DFT results

Q: What does GGA-PBE give for dolomite-type Mg₀.₅Cd₀.₅CO₃ (+1.8% shear strain between [1-100] and [0001]) (remark: without LO-TO splitting)?
A: The highest phonon wavenumber at q = 0 (without LO–TO splitting) is 1393 cm-1.

Task: estimate the GGA-PBEsol result for In2AlGaO6 (R3) (+0.75% shear strain between [1-100] and [0001]).
Answer: energy relative to the unstrained structure 0.144 meV per atom and shear stress τ 0.578 GPa